A neutral Ga vacancy (next to 3 N and 1 P) in trigonal AsGa6N2P3 in P3m1, no. 156 (48-atom cell) was studied in DFT (PBEsol) (remark: doubtful: the moment doesn't fit the electron count, so bands are partly filled on this k-mesh), where its net magnetic moment of the simulation cell (spin only) equals 0.821 μ_B and its largest local magnetic moment (spin contribution) equals 0.350 μ_B.
Within DFT (LDA), Pb substituting for Sb in stibioclaudetite (SbAsO3) in P21/c (1 in 8) is found to have a net magnetic moment of the simulation cell (spin only) of 1 μ_B and a largest local magnetic moment (spin contribution) of 0.279 μ_B.